## orthorhombic Sr<sub>4</sub>Zn<sub>3</sub>Ge [Pmm2, no. 25]
r²SCAN results
phonon-limited resistivity at room temperature along the most conductive direction (r2SCAN, with any spin-orbit correction): 36.10 μΩ cm

## orthorhombic Sc<sub>4</sub>GeS<sub>3</sub> [Cmmm, no. 65], spin-orbit: if heavy
r²SCAN results
phonon-limited resistivity at room temperature along the most conductive direction (r2SCAN, with any spin-orbit correction): 20.61 μΩ cm
r2SCAN electrical resistivity anisotropy ratio (max/min, including any SOC correction): 1.17
phonon contribution to the electrical resistivity at 77 K (Ziman formula): 2.50 μΩ cm
(1/ρ)(dρ/dT) of the phonon-limited resistivity at room temperature in r2SCAN with any SOC correction: 0.383 % per K
Drude relaxation time at room temperature (r2SCAN, with any spin-orbit correction): 10.2 fs
r2SCAN plasma energy including any spin-orbit correction: 4.62 eV

## Zr3NbC4 [Pm-3m], spin-orbit: if heavy
r²SCAN results
phonon-limited resistivity at room temperature along the most conductive direction (r2SCAN, with any spin-orbit correction): 23.29 μΩ cm
r2SCAN electrical resistivity anisotropy ratio (max/min, including any SOC correction): 1.00
electrical resistivity due to phonon scattering at 77 K in the Ziman approximation, using r2SCAN with any correction for spin-orbit interaction: 2.20 μΩ cm
(1/ρ)(dρ/dT) of the phonon-limited resistivity at room temperature in r2SCAN with any SOC correction: 0.447 % per K
electron mean free time in the Drude model at room temperature: 8.8 fs
plasma energy ħω_p (r2SCAN): 4.88 eV

## BaNb7O9 [P4/mmm]
r²SCAN results
phonon-limited resistivity at room temperature along the most conductive direction (r2SCAN, with any spin-orbit correction): 26.53 μΩ cm

## hexagonal YMgCd [P-62m, no. 189]
r²SCAN results
phonon-limited resistivity at room temperature along the most conductive direction (r2SCAN, with any spin-orbit correction): 31.20 μΩ cm

## tetragonal Ag<sub>8</sub>Al [I4/mmm, no. 139]
r²SCAN results
phonon-limited resistivity at room temperature along the most conductive direction (r2SCAN, with any spin-orbit correction): 4.08 μΩ cm

## hexagonal Ba<sub>2</sub>PdCu [P6<sub>3</sub>/mmc, no. 194]
r²SCAN results
phonon-limited resistivity at room temperature along the most conductive direction (r2SCAN, with any spin-orbit correction): 28.58 μΩ cm

## cubic NbNi<sub>4</sub>Ag [F-43m, no. 216], spin-orbit: if heavy
r²SCAN results
phonon-limited resistivity at room temperature along the most conductive direction (r2SCAN, with any spin-orbit correction): 32.77 μΩ cm
r2SCAN electrical resistivity anisotropy ratio (max/min, including any SOC correction): 1.00
phonon contribution to the electrical resistivity at 77 K (Ziman formula): 4.65 μΩ cm
(1/ρ)(dρ/dT) of the phonon-limited resistivity at room temperature in r2SCAN with any SOC correction: 0.370 % per K
Drude relaxation time at room temperature (r2SCAN, with any spin-orbit correction): 31.6 fs
r2SCAN plasma energy including any spin-orbit correction: 2.17 eV